DFT results

RPBE//rev-vdW-DF2 predicts that the reaction Rh(acac)(CO)2* → Rh(acac)(CO)* + CO* on Rh(111) precovered with 10.2 O per nm² (1.57 nm² cell, acac: acetylacetonate) (remark: DFT didn't follow the whole path; it binds differently on the clean surface) has an energy of the transition state less that on the clean surface, both relative to the gas of 1.72 eV.